## BaMo2F8 (Immm), (010) surface, 12.5 Å film
GGA-PBEsol results
remark: not the ground state
E_vac − E_CBM: 3.92 eV

## PbS2 (Pa-3), (110) surface, 9.7 Å film
GGA-PBEsol results
E_vac − E_CBM: 3.38 eV

## ordered Mg0.25Zn0.75O, film with its surfaces parallel to the (100) planes, about 11 Å thick, with Cd for the outermost Zn
HSE results
E_vac − E_CBM: 2.35 eV

## lead cadmium iodide PbCdI4 (C2/m, #12), 2D slab, 2 layers
r2SCAN+rVV10 results
E_vac − E_CBM: 3.81 eV